Calculations on AlB2-type LuB2 with MVS yield a DOS near EF (about ±0.4 eV) of 0.247 states/eV per atom.

With r2SCAN meta-GGA, we obtain for LaPd2SbAs (space group P4/nmm) a DOS near EF (about ±0.4 eV) of 0.356 states/eV per atom.

With PBEsol+DMFT, we obtain for TaRuSi (space group P-6m2) a largest paramagnetic-state d-shell local moment at long times of 0.077 μB, a highest instantaneous on-site magnetic moment of the d electrons of 1.465 μB and a quasi-particle mass in units of the bare band mass of 1.052.

With DFT-LDA, we obtain for Hf2Sn (space group I4/mmm) a formation energy per atom of -0.4 eV/atom.

With DFT (PBEsol), we obtain for Cs2Au2TeSe (space group C2/m) (superlattice with 2/2 periodicity) a conduction-band effective mass of 0.35 m0.

Calculations on Nb2Co2In (space group P4/mbm) with N12 (remark: doubtful: it includes the strain energy of another functional's geometry) yield a formation energy per atom of -0.2 eV/atom.

With r2SCAN meta-GGA, we obtain for PbS2 (space group I4/mcm) an average volume per atom of 24 Å³/atom.

Calculations on KBaSb (space group P63/mmc) with DFT-LDA (remark: doubtful: it includes the strain energy of another functional's geometry) yield a formation energy per atom of -0.8 eV/atom.